DFT results

rev-vdW-DF2 run on CC(O)CHC(CF2)O/Cu(111) adsorption system finished: d(C_ads–Cu_surf), shortest = 1.90 Å, d(O_ads–Cu_surf), shortest = 1.97 Å, maximum C–C bond distance in the adsorbate = 1.52 Å, maximum C–O bond distance in the adsorbate = 1.29 Å, maximum C–F bond distance in the adsorbate = 1.38 Å